First-principles data

We ran LDA on Ti4Ir3RhSb4 [P-43m, No. 215] and found that its direction-averaged hole mass mh (harmonic mean) is 0.599 m_e.
We ran r2SCAN on TaCu2 [P6/mmm, No. 191] and found that its lowest zone-center optical phonon frequency (negative if imaginary) is 98.58 cm^-1, its e-ph resistivity at 300 K (I ∥ ab) is 42.57 uOhm cm, its phonon-limited electrical resistivity ρc at 300 K is 5.081 uOhm cm, its electron-phonon coupling parameter is 0.256 and its 300 K electron mean free path is 11.19 nm.
We ran PET-MAD-S 1.6 (machine-learned potential) on Li3MgLa2Pd4 [C222, No. 21] and found that its aggregate shear-wave velocity VS is 1.714 km/s and its θD from the mean sound velocity is 211.8 K.
When K2CrO2 [P-3m1, No. 164] is calculated with BLYP (remark: without LO-TO splitting), the highest optical phonon frequency at Γ is 482 cm^-1.
We ran MACE-MPA-0+D3(BJ) (machine-learned potential) on Ba3TiSe5 [I4/mcm, No. 140] and found that its lowest zone-center optical phonon frequency (negative if imaginary) is 32.95 cm^-1.
We ran HSE06 on CsRbAuF6 [Cm, No. 8] (under biaxial strain of +1% in the (010) plane) and found that its average volume per atom is 19.4 Å3/atom.
We ran LAK on SrSbBiO6 [P312, No. 149] and found that its formation energy is -1.86 eV/atom.
When Rh2PdZn3 [P4/mmm, No. 123] (P = 8 GPa) is calculated with r2SCAN, the cell length a is 2.962 angstrom, the unit-cell edge length c is 8.858 angstrom, the density is 10.86 g/cc, the mean distance to the closest neighbouring atom is 2.550 angstrom, the shortest Pd–neighbor distance in the first coordination shell is 2.592 angstrom and the maximum first-shell Pd–neighbour separation r_max is 2.592 angstrom.